Calculated properties

Ga2NSb [P-4m2] | DFT (LDA) | density of states within about 0.2 eV of the Fermi level: 0.446 states/eV per atom | mean Fermi velocity: 6.486 10⁵ m/s
tetragonal SnSi2CGe2 [I-4m2, no. 119], +1.6% isotropic strain within the (001) plane | DFT (r2SCAN) (remark: doubtful) | density of states within about 0.2 eV of the Fermi level: 0.187 states/eV per atom | energy relative to the unstrained cell: 4.447 meV/atom
TiGe [P63/mmc] | DFT (LDA) | density of states within about 0.2 eV of the Fermi level: 0.281 states/eV per atom
SnTiMoS6 [Cm] | DFT (LDA) | density of states within about 0.2 eV of the Fermi level: 0.470 states/eV per atom
Fe2AsCl, sheet | vdW-DF-cx | density of states within about 0.2 eV of the Fermi level: 0.492 states/eV per atom | spin polarisation near the Fermi level: 36.86 % | largest spin moment on one atom: 2.303 μB
orthorhombic Ce4AuCdCu2 [Pmmm, no. 47] | DFT-PBEsol | density of states within about 0.2 eV of the Fermi level: 2.157 states/eV per atom
AuCuSn2 [P-3m1], +3% biaxial strain in the (10-10) plane, other dimensions held | DFT-PBEsol | density of states within about 0.2 eV of the Fermi level: 0.345 states/eV per atom | mean Fermi velocity: 10.95 10⁵ m/s | energy relative to the unstrained cell: 20.60 meV/atom | mean in-plane stress, positive in tension: 5.174 GPa
rhombohedral Li2Zn2AlSb [R3m, no. 160] | rev-vdW-DF2 | density of states within about 0.2 eV of the Fermi level: 0.261 states/eV per atom